According to HSE06 hybrid DFT, Cs2SnZn2Te4(010) surface (C2/m, No. 12) (6.7 Å thin film) has an electron affinity χ of 1.49 eV.

At the r2SCAN meta-GGA level, CaAg2SiSe4(100) surface (I222, No. 23) (7.0 Å thin film) shows an electron affinity χ of 4.19 eV.

According to r2SCAN+rVV10, a (100) slab of sodium chromate(VI) (I-42m, No. 121) (8.3 Å thin film) has an electron affinity χ of 4.22 eV.

According to DFT (PBEsol), CaTi2WO8(110) surface (C2/m, No. 12) (14.1 Å thin film) has an electron affinity χ of 5.30 eV.

According to rMS-RPBEl, Hg2ZnS3(100) surface (Cmc21, No. 36) (12.1 Å thin film) has an electron affinity χ of 4.37 eV.

According to r2SCAN+SOC, SrPbSe2(110) surface (P4/mmm, No. 123) (9.2 Å thin film) has an electron affinity χ of 3.87 eV.

According to r2SCAN meta-GGA, the (101) surface of BaPbCl4 (P4/mmm) (16.3 Å film) has an electron affinity χ of 3.57 eV.

At the DFT (PBEsol) level, the (010) surface of CsHO (Pnma) (8.6 Å film) shows an electron affinity χ of 0.85 eV.

According to r2SCAN meta-GGA, the (11-20) surface of LaPdP (P63/mmc) (8.5 Å film) has an electron affinity χ of 3.05 eV.

According to HSE06+D3(BJ), a 2D sheet of Hf3S2SeTe3 (R3, No. 146) (4 ML) (remark: doubtful: this k-mesh is coarse for a metal) has an electron affinity χ of 4.77 eV.

At the DFT (PBEsol) level, HgZn3STe3(11-20) surface (P3m1, No. 156) (4.2 Å thin film) shows an electron affinity χ of 3.22 eV.

According to HSE06 hybrid DFT, NaLi2LaP2(10-10) surface (P-3m1, No. 164) (11.1 Å thin film) has an electron affinity χ of 3.08 eV.

According to DFT (PBEsol), alpha-PbCl2-type manganous fluoride(010) surface (10.5 Å thin film) (remark: not the ground state) has an electron affinity χ of 3.91 eV.

At the DFT (PBEsol) level, the (010) surface of CeCoC2 (Cc) (5.2 Å film) shows an electron affinity χ of 3.18 eV.

At the DFT (PBEsol) level, In2AlAsSb2(100) surface (I-4m2, No. 119) (6.6 Å thin film) shows an electron affinity χ of 4.68 eV.

At the vdW-DF-C09 level, Ba2PI(11-20) surface (R-3m, No. 166) (9.4 Å thin film) shows an electron affinity χ of 1.03 eV.

According to HSE12s, half-Heusler ZrIrAs(110) surface (4.3 Å thin film) has an electron affinity χ of 3.49 eV.

According to N12, the (10-11) surface of SrAg2Te2 (P-3m1) (7.1 Å film) has an electron affinity χ of 2.91 eV.

At the r2SCAN+rVV10+SOC level, the (10-10) surface of TlBr (P63/mmc) (11.6 Å film) shows an electron affinity χ of 2.92 eV.

At the HSE06 hybrid DFT level, the (001) surface of MgH2OCl2 (Pnma) (5.6 Å film) shows an electron affinity χ of 1.44 eV.

According to HISS, ScInN2(11-20) surface (P3m1, No. 156) (5.3 Å thin film) has an electron affinity χ of 3.04 eV.

At the mBEEF level, a (11-20) film of SrAlSiH (about 8 Å thick, with Br for the outermost H) shows an electron affinity χ of 3.71 eV.

According to AM05, Pb4GeTe5(110) surface (I4, No. 79) (14.2 Å thin film) has an electron affinity χ of 3.22 eV.

According to HSE06 hybrid DFT, Cs2SnCl4Br2(100) surface (I4/mmm, No. 139) (7.5 Å thin film) has an electron affinity χ of 3.98 eV.